{"formula": "Li4MgGa2SnO8", "sg": "C2/m, #12", "xc": "r2SCAN", "magnetization M [Bohr magnetons per atom]": 0.0}
{"formula": "BaZn3O4", "sg": "I-42m, #121", "xc": "r2SCAN+rVV10", "magnetization M [Bohr magnetons per atom]": 0.0}
{"formula": "Cu2SbTe2", "sg": "R-3m", "xc": "r2SCAN", "magnetization M [Bohr magnetons per atom]": 0.0}
{"formula": "AgPt2Se3", "sg": "P-3m1, #164", "xc": "r2SCAN+rVV10", "magnetization M [Bohr magnetons per atom]": 0.0}
{"formula": "KAgZnSiO4", "sg": "Pc, #7", "xc": "HSE06", "magnetization M [Bohr magnetons per atom]": 0.0}
{"formula": "AgCd15Ge15BiAs32", "sg": "P-4, #81", "xc": "HSEsol", "magnetization M [Bohr magnetons per atom]": 0.0}
{"formula": "PrGaO3 (praseodymium gallate)", "sg": "R-3c, #167", "xc": "r2SCAN+U", "remark": "4f moments left out", "magnetization M [Bohr magnetons per atom]": 0.0}
{"formula": "Nb2PSe2", "sg": "P63/mmc, #194", "xc": "PBEsol", "magnetization M [Bohr magnetons per atom]": 0.0}
{"formula": "Zr2SiSe", "sg": "Cmcm, #63", "xc": "r2SCAN", "magnetization M [Bohr magnetons per atom]": 0.0}
{"formula": "Ba7GdZr2Ti6O23N", "sg": "Cm", "xc": "r2SCAN", "remark": "the magnetic order is undecided", "magnetization M [Bohr magnetons per atom]": 0.2}
{"formula": "La2Zn4ThO4S5", "sg": "I-4m2", "xc": "r2SCAN", "magnetization M [Bohr magnetons per atom]": 0.0}
{"formula": "ScZr3O4", "sg": "Pm-3m, #221", "xc": "r2SCAN", "magnetization M [Bohr magnetons per atom]": 0.0}
{"formula": "Ca2LaMg2Ge2O8(AsO4)", "sg": "I41/acd, #142", "xc": "r2SCAN", "magnetization M [Bohr magnetons per atom]": 0.0}
{"formula": "CrTa16Mo7O48", "sg": "P1, #1", "xc": "r2SCAN+U", "remark": "the magnetic order is undecided", "magnetization M [Bohr magnetons per atom]": 0.0}
{"formula": "MgGeSeCl2", "sg": "P3m1, #156", "xc": "r2SCAN", "magnetization M [Bohr magnetons per atom]": 0.0}
{"formula": "KMg2BiTe", "sg": "Pnma, #62", "xc": "HSE06+D3", "magnetization M [Bohr magnetons per atom]": 0.0}
{"formula": "Li2MgTi3O8", "sg": "P4332, #212", "xc": "PBEsol", "magnetization M [Bohr magnetons per atom]": 0.0}
{"formula": "Ti9Hg2B16", "sg": "P-3m1, #164", "xc": "r2SCAN", "magnetization M [Bohr magnetons per atom]": 0.0}
{"formula": "Ru3ZnGe2", "sg": "Cmmm, #65", "xc": "r2SCAN", "magnetization M [Bohr magnetons per atom]": 0.0}
{"formula": "CsY2Ga2Te2", "sg": "P-3m1, #164", "xc": "r2SCAN+rVV10", "magnetization M [Bohr magnetons per atom]": 0.0}
{"formula": "KGeTaO5", "sg": "Pna21, #33", "xc": "r2SCAN", "magnetization M [Bohr magnetons per atom]": 0.0}
{"formula": "Mg4In5", "sg": "Cmmm", "xc": "r2SCAN+rVV10", "magnetization M [Bohr magnetons per atom]": 0.0}
{"formula": "Hf4Sn2N3", "sg": "P-6m2", "xc": "r2SCAN", "magnetization M [Bohr magnetons per atom]": 0.0}
{"formula": "LiMg2Al2PTe4", "sg": "Cc, #9", "xc": "r2SCAN", "magnetization M [Bohr magnetons per atom]": 0.0}